Calculated properties

ωB97M-V/SMD//B3LYP-D4 with no outer waters gives the aqueous-phase conversion of [In(H₂O)₆]³⁺ to [In(C₂H₂O₂S)(H₂O)₄]⁺ by uptake of C₂H₂O₂S²⁻ and loss of 2 H₂O (ligand, in any protonation state: thioglycolate) (remark: this method missed its lab check; the method's mean absolute error on like measurements is 8.1 log units) a log10 of the stability constant at 25 °C of 36.4 and a standard reaction Gibbs energy at 25 °C of -207.6 kJ/mol.
ωB97M-V/C-PCM//B3LYP-D4 with no outer waters predicts that the aqueous equilibrium [GaCl4]⁻ + Cl⁻ ⇌ [GaCl5]²⁻ (remark: the same calculation in ωB97M-V/SMD missed its lab check) has a log10 of the stability constant at 25 °C of -6.8.
PBE0-D3(BJ)/SMD//B3LYP-D4 with 12 explicit outer waters predicts that the aqueous equilibrium [Zr(H2O)8]⁴⁺ + Cl⁻ ⇌ [ZrCl(H2O)7]³⁺ + H2O (remark: the same calculation in ωB97M-V/SMD missed its lab check; the method's mean absolute error on like measurements is 2.2 log units) has a log10 of the stability constant at 25 °C of 0.7.
r2SCAN-D4/SMD//B3LYP-D4 with 12 explicit outer waters predicts that the aqueous equilibrium [RuF2(H2O)4]⁺ + F⁻ ⇌ [RuF3(H2O)3] + H2O (remark: the same calculation in ωB97M-V/SMD missed its lab check; the method's mean absolute error on like measurements is 1.9 log units) has a log10 of the stability constant at 25 °C of -1.2.
r2SCAN-D4/SMD//B3LYP-D4 with no outer waters gives the aqueous equilibrium [Cu(C2O4)(H2O)]⁻ + C2O4²⁻ ⇌ [Cu(C2O4)2]³⁻ + H2O (ligand, in any protonation state: oxalate) (remark: the same calculation in ωB97M-V/SMD missed its lab check; the method's mean absolute error on like measurements is 8.8 log units) a log10 of the stability constant at 25 °C of 4.1.
ωB97M-V/SMD//B3LYP-D4 with no outer waters predicts that [CrF₄(H₂O)₂]⁻ + F⁻ = [CrF₅(H₂O)]²⁻ + H₂O (aqueous) (remark: this method missed its lab check; the method's mean absolute error on like measurements is 8.1 log units) has a log10 of the stability constant at 25 °C of 9.9 and a standard reaction Gibbs energy at 25 °C of -56.5 kJ/mol.
PBE0-D3(BJ)/SMD//B3LYP-D4 with no outer waters gives [Zn(NH₂OH)(H₂O)₅]^2+ + NH₂OH <=> [Zn(NH₂OH)₂(H₂O)₄]^2+ + H₂O (aqueous) (ligand, in any protonation state: hydroxylamine) (remark: the same calculation in ωB97M-V/SMD missed its lab check; the method's mean absolute error on like measurements is 8.8 log units; a structure keeps a stray imaginary mode) a log10 of the stability constant at 25 °C of 2.9.
ωB97M-V/SMD//B3LYP-D4 with no outer waters predicts that the aqueous equilibrium [Ag(NH3)2]⁺ + NH3 ⇌ [Ag(NH3)3]⁺ (remark: this method missed its lab check; the method's mean absolute error on like measurements is 8.1 log units) has a log10 of the stability constant at 25 °C of -1.2 and a standard reaction Gibbs energy at 25 °C of 7.1 kJ/mol.
ωB97M-V/SMD//B3LYP-D4 with 12 explicit outer waters plus a DLPNO-CCSD(T) correction found without them predicts that the reaction [Zn(H₂O)₆]²⁺ + H₂PO₂⁻ ⇌ [Zn(H₂PO₂)(H₂O)₅]⁺ + H₂O in aqueous solution (ligand, in any protonation state: hypophosphite) (remark: the same calculation in ωB97M-V/SMD missed its lab check; the method's mean absolute error on like measurements is 2.3 log units) has a log10 of the stability constant at 25 °C of 1.8.
PBE0-D3(BJ)/SMD//B3LYP-D4 with 12 explicit outer waters predicts that the aqueous equilibrium [Pd(NH3)3(H2O)]²⁺ + NH3 ⇌ [Pd(NH3)4]²⁺ + H2O (remark: the same calculation in ωB97M-V/SMD missed its lab check; the method's mean absolute error on like measurements is 2.2 log units; a structure keeps a stray imaginary mode) has a log10 of the stability constant at 25 °C of 6.2.
r2SCAN-D4/SMD//B3LYP-D4 with no outer waters gives the aqueous equilibrium [Pb(H2O)6]²⁺ + C6H5N3 ⇌ [Pb(C6H5N3)(H2O)4]²⁺ + 2 H2O (ligand, in any protonation state: benzotriazole) (remark: the same calculation in ωB97M-V/SMD missed its lab check; the method's mean absolute error on like measurements is 8.8 log units) a log10 of the stability constant at 25 °C of -1.8.
LC-ωPBE-D3(BJ)/SMD//B3LYP-D4 with no outer waters predicts that the aqueous equilibrium [HfF2(H2O)6]²⁺ + F⁻ ⇌ [HfF3(H2O)5]⁺ + H2O (remark: the same calculation in ωB97M-V/SMD missed its lab check; the method's mean absolute error on like measurements is 8.8 log units; a structure keeps a stray imaginary mode) has a log10 of the stability constant at 25 °C of 22.5.